Simulation summary

We ran LAK on r2SCAN geometries on a Zn atom (neighbours O at 1.86, 1.87 and 1.89 Å; nearest metal Zn at 3.18 Å; 2.5 Å from the defect) at interstitial H (charge +1; as a hydroxyl; nearest metals Zn at 2.5 Å, In at 2.6 Å, In at 2.7 Å, In at 2.9 Å and In at 3.2 Å) in amorphous 2:1:1 indium-gallium-zinc oxide (remark: such values missed their lab check; a learned potential made the glass) and found that its zinc-67 quadrupolar coupling C_Q is 52.3 MHz and its quadrupolar asymmetry parameter ηQ is 0.11.
We ran transition-state theory on optB88-vdW//r2SCAN+rVV10 on aniline adsorbed on Cu(111) (clean surface) (supercell area 0.88 nm², p_gas = 10 Pa) (remark: not checked against measurements) and found that its log10 of the equilibrium site occupancy (fraction of sites) by the intact molecule at 250 °C, neglecting reactions is -4.5.
We ran DFT-HSE06 on F on O's site in amorphous Ga-Zn oxide (Ga:Zn = 1:1) (at an O site originally bonded to Ga at 1.88 Å, Ga at 1.88 Å, Ga at 1.97 Å, Fermi level at the conduction band minimum, against ½F2 and ½O2) (remark: a learned potential made the glass; not checked against measurements; one site in one model) and found that its formation energy at charge +1 is 0.54 eV and its formation energy at charge -1 is 0.68 eV.
When Li substituting for Ga in wurtzite GaN (-2 charge state, 1 × 10²⁰ defects per cm³, excluding scattering by free carriers, isotropic average) is calculated with HSE06 (partly with r2SCAN force constants) + T-matrix and Boltzmann transport (remark: the same calculation in r2SCAN missed its lab check on dopants that give free carriers; the defect's scattering is probably a little low), the 300 K lattice thermal conductivity with phonon MFPs boundary-limited to 20 nm is 16.4 W/(m·K), the 300 K lattice thermal conductivity with phonon MFPs boundary-limited to 100 nm is 36.5 W/(m·K) and the 300 K lattice thermal conductivity with phonon MFPs boundary-limited to 1000 nm is 73.7 W/(m·K).
We ran r2SCAN+rVV10 on rev-vdW-DF2 geometries on an ordered monolayer of the amine C6H7N (R-NH2 → RNH2*, R = phenyl) on adsorbate-free Ru(0001) surface (remark: this kind of calculation missed its lab check; at one density or more, not every molecule is bonded to the surface) and found that its grafting density σ with minimum energy per molecule (σ = 3.17, 3.97 or 4.54) is 3.17 molecules/nm².
We ran r2SCAN+rVV10 on the anatase modification of TiO2 (pseudomorphic (101) layer, equibiaxial strain 0%, crystal symmetry I41/amd) (remark: not checked against measurements) and found that its O-projected weight of the valence band edge is 0.97 and its Ti character of the CBM is 0.98.
When HfSi2 (Cmcm) (Hf excess of 0.2 at.%) is calculated with PBEsol + dilute-defect thermodynamics (remark: the same calculation in r2SCAN missed its lab check on diffusion in compounds), the apparent activation energy for a-axis diffusion by the Si vacancy mechanism at 300 °C, vacancy formation plus migration is 1.30 eV, the Arrhenius activation energy of Da for the Hf antisite-vacancy pair at 300 °C, including defect formation and migration is 2.15 eV and the Q_eff (E_f + Em) for diffusion via Si interstitials, ∥ a, 300 °C is 5.13 eV.
When the decomposition of surface-bound SiCl₂CH₃ to surface-bound SiClCH₃ and chlorine adatom on Mo(110) is calculated with rev-vdW-DF2 (remark: further bonds break past the saddle), the breaking Si-Cl bond distance at the TS is 2.51 angstrom, the magnitude of the imaginary frequency at the transition state in the rigid-slab approximation is 33 cm-1, the q_Bader(ads) at the TS is -0.62 e and the zero-point energy correction to the forward activation energy is -0.02 eV.
We ran r2SCAN-D4//ωB97X-D3(BJ) on the product complex of the gas-phase ligand exchange GeCl4 + Al(CH3)3 → GeCl3CH3 + Al(CH3)2Cl (singlet) (remark: not checked against measurements) and found that its H(298 K) − ΣH(free reactants, 298 K) is -159.0 kJ mol⁻¹.
When one calcium atom on free-standing graphene with a single carbon vacancy whose 3 rim atoms are replaced by nitrogen (at the transition state for crossing the sheet) is calculated with r2SCAN+rVV10, the d⊥ from the sheet mid-plane is 0.61 angstrom, the net atomic charge of Ca from Bader analysis is 1.52 e, the Hirshfeld magnetic moment of Ca is 0.07 Bohr magnetons, the total spin magnetic moment is 1 Bohr magnetons, the closest Ca–C distance is 2.22 angstrom and the closest Ca–N distance is 2.23 angstrom.
When a polar o-phase (Pca21) HfO2 (010) film with 4 layers of metal ions and vacuum on both sides (bulk P along [001], H2O surface density of 2 per 26 Å² on each of the two faces) is calculated with HSE06 on r2SCAN+rVV10 geometries (remark: this method missed its lab check; sensitive to the arrangement of H; the k-mesh can miss a band edge), the ionization energy from the bulk VBM averaged over both surfaces is 8.05 eV.
We ran B2GP-PLYP-D3(BJ)//ωB97X-D3(BJ) on the dissociative (e,2e) reaction of gas-phase SF4 leading to neutral SF3 and the F⁺ ion (remark: not checked against measurements) and found that its thermodynamic energy threshold E_thr at 0 K is 21.27 eV.
We ran binary-encounter-Bethe (BEB) theory on Hartree-Fock orbitals with an ωB97M-V threshold on gaseous Si(vinyl)Cl (name: chloro(vinyl)silicon) (remark: not checked against measurements) and found that its maximum total electron ionization cross section σ_max is 11.3 Å² and its electron impact energy at maximum σ_ion is 66 eV.
We ran harmonic transition-state theory on r2SCAN+rVV10//rev-vdW-DF2 on the reaction Ti(NH2)F3* → Ti(NH2)F2* + F* on N/Ti-terminated TiN(100) (remark: the same calculation in rev-vdW-DF2 missed its lab check on barriers) and found that its log₁₀ of the forward rate constant kf (s⁻¹) at 200 °C is -8.3, its log₁₀ of the forward rate constant kf (s⁻¹) at 300 °C is -4.5, its log₁₀ of the forward rate constant kf (s⁻¹) at 400 °C is -1.8 and its log10 of the site-normalized backward rate constant in s⁻¹ at unit coverages, 300 °C is 5.7.
We ran r2SCAN+rVV10 on La,Nb co-doped antipolar orthorhombic Pbca ZrO2 with 6.25% La and 6.25% Nb on the cation sites (zero stress, one Zr28La2Nb2O64 special quasirandom structure (SQS)) (remark: not checked against measurements) and found that its pseudocubic lattice parameter, shortest axis is 5.068 angstrom, its length of the middle pseudocubic axis is 5.115 angstrom and its largest of the three pseudocubic cell lengths is 5.275 angstrom.
When gaseous AlH(SMe)⁻ (singlet, anion of: hydrido(methanethiolato)aluminium) is calculated with ωB97X-D3(BJ), the zero-point energy correction is 1.204 eV, the smallest harmonic wavenumber is 96 cm-1 and the max. harmonic vib. freq. is 3113 cm-1.